First-principles data

ωB97M-V//ωB97X-D3(BJ) gives the gas-phase abstraction Ru(MeCp)2 + CH3 → Ru(cyclo[C(CH2)CHCHCHCH])(MeCp) + CH4 a Eckart tunneling factor at the highest transition state (100 °C) of 9.5, a Eckart tunneling factor at the highest transition state (200 °C) of 3.7, a Eckart tunneling factor at the highest transition state (300 °C) of 2.4 and a Eckart tunneling factor at the highest transition state (400 °C) of 1.9.
r2SCAN+rVV10 gives the ligand transfer Cl* + CF3COOH → CF3COO* + HCl, which hands CF3COO to a top Hf atom (originally bonded to 4 O and 3 Cl) on chlorinated (-111) facet of m-HfO2 carrying 9.2 Cl per square nanometre (A = 1.31 nm² per surface cell) (remark: this method missed its lab check on barriers; a lower path may exist; includes the strain of a crowded layer) an activation barrier (from the adsorbed state) of 1.40 eV, a transition-state energy (relative to the separated reactants) of 0.87 eV and an overall barrier (largest rise from any state to a later one, desorption included) of 1.40 eV.
PBEsol on HSE06 geometries gives the Mg_{Ga}–Mn_{Ga} complex in gallium nitride (GaN) (charge -1, spin 2, about Cs symmetry, nucleus: Ga with 4 N at 1.92 to 1.96 Å, 3.18 Å from the atom with the most spin, mean of 2 alike) a quadrupole coupling eQVzz/h of ⁶⁹Ga of -6.44 MHz and a net spin on the atom (in its Voronoi cell) of 0.019 electrons.
PBEsol (partly with r2SCAN force constants) + T-matrix and Boltzmann transport gives a Be_{Ga} center in rhombohedral zinc indium gallium oxide (ZnInGaO4) [R3m] (modeled as ordered, net charge +1 per defect, ignoring phonon scattering by free carriers, mean over all directions) (remark: the same calculation in r2SCAN missed its lab check on dopants that give free carriers; the defect's scattering is probably a little low; the real, disordered material conducts heat much less well) a threshold defect concentration (lowering the lattice thermal conductivity at 300 K by 10%) of 2.5e+19 cm⁻³ and a threshold defect concentration (lowering the lattice thermal conductivity at 300 K by 50%) of 6.5e+20 cm⁻³.
r2SCAN ΔSCF predicts that the B_{C}–Sc_{Si} complex in 4H-SiC (4H polytype, charge 0, on the C site with 4 Si at 1.88 to 1.90 Å and the Si site with 4 C at 1.88 to 1.89 Å, atom: Si with 3 C at 1.86 to 1.91 Å and 1 B at 1.91 Å, 1.9 Å from the defect) (remark: such values missed their lab check; the frozen core may make Si's shifts 10 to 20% too large) has a core-level Si 2p binding-energy shift (relative to the same site in the perfect crystal) of -0.30 eV, a core-level Si 2p binding-energy shift (relative to the mean over Si's sites in the perfect crystal) of -0.31 eV, an initial-state part of the Si 2p shift (relative to the same site in the perfect crystal) of -0.18 eV and a final-state (screening) part of the Si 2p shift (relative to the same site in the perfect crystal) of -0.12 eV.
r2SCAN with HSE06 band edges gives P on O's site in alpha-TeO2 [P41212] (remark: an unsure finite-size correction; the host's gap may be too narrow; the carriers probably lie mostly on the host's atoms; this method missed its lab check) a transition level above valence band (+5/+3) of 1.89 eV and a transition level below conduction band (+5/+3) of 2.28 eV.
detailed balance with unit sticking on optB88-vdW//rev-vdW-DF2 predicts that C6H6 on the (100) surface of iridium (remark: the same calculation in rev-vdW-DF2 missed its lab check on binding energies) has a log10 of the desorption rate constant in s⁻¹ (200 °C) of -13.3, a log10 of the desorption rate constant in s⁻¹ (300 °C) of -8.0 and a log10 of the desorption rate constant in s⁻¹ (400 °C) of -4.3.
HSE06 predicts that a Cr_{Al} center in aluminum nitride (AlN) (charge 0, spin 3/2, about Cs symmetry, nucleus: Cr with 4 N at 1.95 to 1.98 Å, part of the defect and with the most spin) (remark: transition-metal guests' couplings missed their lab check; the orbital term is left out, and may be large) has an isotropic ⁵³Cr hyperfine coupling a of 22.1 MHz and an axial ⁵³Cr hyperfine coupling b (A∥ = a + 2b) of 4.48 MHz.
r2SCAN with HSE06 band edges predicts that a Ge_{Al} center in cubic ordered Ga0.25Al0.75P [P-43m] (ordered structure, atoms exchanged with the bulk elements) (remark: not checked against measurements) has a formation energy with Fermi level in mid gap of 1.43 eV and a most stable charge with Fermi level in mid gap of 1 e.
ωB97M-V/SMD//B3LYP-D4 gives the transition state in the aqueous oxidation of the Ge-Ge bond of GeH2(GeH3)-GeH3 (a cluster model of germanium) by HO2⁻ (1 further explicit water, etchant at 1 mol/L, one-step oxidation; at this point: 2 Ge-O bonds form, Ge-Ge breaks and O-O breaks) a Ge-Ge Wiberg bond order (bond to the leaving group) of 0.70, an intrinsic atomic orbital charge on the central Ge of 0.35 e, an intrinsic atomic orbital charge on the leaving Ge of 0.32 e and a Ge-O Wiberg bond order (forming bond) of 0.38.
rev-vdW-DF2 with HSE06 band edges predicts that a Sb_{Al} center in tetragonal ordered In0.5Al0.5P [P-4m2] (μi = μi(pure element) for every species) (remark: not checked against measurements) has a formation energy with Fermi level in mid gap of 3.04 eV and a most stable charge with Fermi level in mid gap of 0.00 e.
BEEF-vdW on rescaled rev-vdW-DF2 geometries predicts that inward migration of P at the mixed Si/Ti-terminated (131) surface of C54-TiSi2 (cell axes ordered a < b < c, 1.4 P/nm², surface → subsurface (0–2.15 Å), most stable sites) (remark: not checked against measurements; the saddle leads to a state with a displaced host atom) has an overall barrier (without zero-point energy) of 4.09 eV.